Calculated properties

crystal	space group	theory	calculated absorption onset relative to the band gap [eV]	absorption threshold for vertical transitions at α = 10 μm⁻¹ [eV]	direct-transition absorption coefficient α(589 nm) [per μm]	photovoltaic efficiency limit of a 0.5 μm film from direct optical transitions [%]
BiMnO3	C2/c	r2SCAN+U shifted to the HSE06 gap	0.06	2.28	7.8	27.4